Relaxed structures from a DFT study of O on P's site next to a vacancy of In in InP (F-43m)

They can include metastable forms, forms that only their symmetry keeps from distorting, and reference structures, such as a clean host or a free molecule. Many lattices were held, and may come from another functional. Learned potentials proposed many of the starting structures, and made any amorphous part.

A supercell with the defect (31 In, 1 O and 31 P atoms, charge -2), relaxed in r2SCAN:
63
Lattice="0 0 11.8134 0 11.8135 0 -11.8135 0 0" pbc="T T T"
In -5.873 0.021 0.041
In -5.888 5.903 0.005
In -8.859 8.878 0.002
In -2.929 8.885 0.041
In -11.726 0.092 0.069
In -8.931 2.891 0.063
In -2.831 3.051 0.089
In -0.051 5.826 0.081
P -4.342 1.502 1.535
P -7.395 4.438 1.469
P -10.325 7.383 1.473
P -4.398 7.369 1.5
P -7.384 10.358 1.496
P -1.458 10.421 1.538
P -10.505 1.66 1.607
P -1.256 4.252 1.655
In -8.949 0.116 2.842
In -5.915 2.962 2.943
In -2.832 5.818 2.855
In -5.895 8.866 2.944
In -0.003 8.854 2.949
In -8.931 5.843 3.017
In -2.858 0.104 3.143
P -10.505 4.299 4.247
P -7.416 1.491 4.415
P -4.343 4.371 4.404
P -7.381 7.383 4.425
P -1.472 7.362 4.428
P -10.403 10.43 4.399
P -4.423 10.349 4.453
O -1.821 1.129 4.778
In -0.194 0.098 5.809
In -2.857 2.764 5.802
In -8.949 3.064 5.791
In -11.726 5.838 5.816
In -5.947 0.017 5.891
In -5.873 5.865 5.885
In -2.952 8.835 5.898
In -8.908 8.898 5.873
P -10.402 1.508 7.291
P -1.457 4.368 7.3
P -4.423 1.455 7.372
P -7.384 4.41 7.362
P -10.347 7.385 7.366
P -4.425 7.364 7.389
P -7.407 10.342 7.378
P -1.5 10.341 7.379
In -8.908 0.033 8.823
In -8.859 5.906 8.841
In -2.929 5.865 8.836
In -2.952 0.009 8.885
In -5.895 2.963 8.855
In -0.002 2.958 8.867
In -11.811 8.864 8.857
In -5.916 8.863 8.857
P -7.382 1.481 10.337
P -10.325 4.435 10.337
P -7.379 7.381 10.34
P -10.347 10.354 10.336
P -1.472 1.478 10.358
P -4.398 4.406 10.353
P -1.461 7.37 10.351
P -4.426 10.332 10.355

A supercell with the defect (31 In, 1 O and 31 P atoms, charge -2), relaxed in HSE06:
63
Lattice="0 0 11.8134 0 11.8135 0 -11.8135 0 0" pbc="T T T"
In -5.874 0.022 0.043
In -5.887 5.904 0.003
In -8.861 8.879 0.001
In -2.928 8.885 0.043
In -11.724 0.094 0.07
In -8.926 2.894 0.058
In -2.834 3.052 0.089
In -0.052 5.83 0.077
P -4.341 1.5 1.538
P -7.391 4.439 1.468
P -10.326 7.384 1.472
P -4.399 7.371 1.499
P -7.385 10.358 1.496
P -1.457 10.422 1.54
P -10.496 1.658 1.599
P -1.261 4.261 1.646
In -8.949 0.114 2.843
In -5.914 2.961 2.944
In -2.834 5.818 2.855
In -5.895 8.867 2.944
In -0.003 8.855 2.949
In -8.924 5.85 3.014
In -2.859 0.1 3.148
P -10.495 4.308 4.248
P -7.416 1.491 4.415
P -4.342 4.368 4.405
P -7.378 7.386 4.426
P -1.472 7.362 4.427
P -10.404 10.429 4.402
P -4.424 10.347 4.456
O -1.824 1.126 4.782
In -0.198 0.095 5.811
In -2.86 2.76 5.807
In -8.949 3.063 5.793
In -11.724 5.836 5.812
In -5.948 0.016 5.892
In -5.873 5.863 5.885
In -2.953 8.831 5.899
In -8.907 8.896 5.875
P -10.404 1.505 7.29
P -1.457 4.367 7.298
P -4.425 1.452 7.374
P -7.385 4.411 7.363
P -10.348 7.385 7.365
P -4.427 7.362 7.389
P -7.406 10.341 7.38
P -1.505 10.34 7.38
In -8.906 0.033 8.824
In -8.861 5.906 8.842
In -2.927 5.864 8.835
In -2.953 0.007 8.89
In -5.895 2.963 8.855
In -0.003 2.957 8.865
In -11.81 8.866 8.855
In -5.914 8.861 8.858
P -7.38 1.481 10.335
P -10.327 4.435 10.336
P -7.381 7.381 10.339
P -1.462 7.373 10.347
P -10.347 10.355 10.335
P -1.472 1.48 10.358
P -4.398 4.408 10.35
P -4.427 10.331 10.358

A supercell with the defect (31 In, 1 O and 31 P atoms, charge -2), relaxed in PBEsol:
63
Lattice="0 0 11.8134 0 11.8135 0 -11.8135 0 0" pbc="T T T"
In -5.873 0.022 0.043
In -5.882 5.903 0.004
In -2.926 8.884 0.044
In -11.723 0.094 0.069
In -8.929 2.892 0.06
In -2.818 3.053 0.099
In -0.047 5.824 0.082
P -4.34 1.504 1.535
P -7.395 4.441 1.466
P -10.323 7.385 1.47
P -4.389 7.361 1.504
P -7.389 10.364 1.498
P -1.454 10.423 1.538
P -10.527 1.69 1.611
P -1.214 4.231 1.675
In -8.96 0.127 2.833
In -5.915 2.965 2.942
In -2.818 5.808 2.854
In -5.897 8.863 2.939
In -0.003 8.854 2.949
In -8.928 5.848 3.014
In -2.864 0.097 3.149
P -10.526 4.296 4.215
P -7.424 1.498 4.409
P -4.339 4.371 4.402
P -7.382 7.383 4.424
P -1.47 7.361 4.427
P -10.404 10.435 4.395
P -4.429 10.344 4.455
O -1.823 1.126 4.781
In -0.202 0.089 5.818
In -2.863 2.758 5.81
In -8.96 3.074 5.78
In -11.722 5.836 5.811
In -5.952 0.022 5.886
In -5.872 5.863 5.884
In -2.954 8.832 5.898
In -8.909 8.9 5.87
P -10.405 1.512 7.285
P -1.454 4.369 7.297
P -4.429 1.453 7.377
P -7.39 4.41 7.356
P -10.346 7.384 7.363
P -4.425 7.361 7.391
P -7.407 10.344 7.376
P -1.505 10.334 7.387
In -8.909 0.037 8.819
In -8.858 5.909 8.839
In -2.926 5.863 8.836
In -2.954 0.009 8.889
In -5.897 2.969 8.858
In -0.003 2.958 8.867
In -11.808 8.859 8.861
In -5.915 8.865 8.855
P -7.382 1.483 10.337
P -10.323 4.436 10.336
P -7.377 7.381 10.34
P -10.346 10.357 10.336
P -1.471 1.479 10.359
P -4.389 4.403 10.359
P -1.458 7.365 10.356
P -4.425 10.329 10.36
In -8.857 8.881 11.812

A supercell with the defect (31 In, 1 O and 31 P atoms, charge -2), relaxed in RPBE:
63
Lattice="0 0 11.8134 0 11.8135 0 -11.8135 0 0" pbc="T T T"
In -5.87 0.028 0.041
In -5.883 5.901 0.005
In -8.858 8.88 0.002
In -2.925 8.884 0.045
In -11.717 0.109 0.072
In -8.948 2.886 0.076
In -2.806 3.063 0.111
In -0.051 5.807 0.1
P -4.341 1.508 1.531
P -7.401 4.44 1.467
P -10.324 7.382 1.472
P -4.386 7.356 1.507
P -7.39 10.369 1.498
P -1.451 10.424 1.531
P -10.562 1.714 1.649
P -1.184 4.191 1.716
In -8.966 0.135 2.827
In -2.806 5.795 2.846
In -5.921 2.962 2.943
In -5.9 8.86 2.94
In -0.003 8.854 2.949
In -8.947 5.831 3.022
In -2.856 0.105 3.127
P -10.563 4.258 4.194
P -7.427 1.495 4.412
P -4.342 4.374 4.397
P -7.391 7.375 4.423
P -1.474 7.361 4.426
P -4.424 10.349 4.446
P -10.395 10.433 4.393
O -1.783 1.167 4.739
In -0.178 0.101 5.806
In -2.856 2.779 5.801
In -8.966 3.08 5.772
In -11.717 5.834 5.798
In -5.947 0.022 5.884
In -5.87 5.865 5.878
In -2.953 8.836 5.896
In -8.908 8.9 5.87
P -10.395 1.513 7.288
P -1.45 4.375 7.296
P -4.424 1.461 7.371
P -7.391 4.411 7.352
P -10.351 7.383 7.362
P -4.424 7.362 7.39
P -7.404 10.343 7.376
P -1.496 10.342 7.379
In -8.907 0.036 8.821
In -8.859 5.909 8.84
In -2.924 5.861 8.836
In -2.953 0.011 8.884
In -5.9 2.967 8.859
In -0.003 2.958 8.867
In -5.914 8.865 8.855
In -0.006 8.856 8.866
P -7.391 1.485 10.346
P -10.324 4.436 10.338
P -7.377 7.38 10.341
P -10.349 10.358 10.339
P -1.474 1.482 10.36
P -4.386 4.4 10.363
P -1.459 7.353 10.367
P -4.424 10.33 10.358
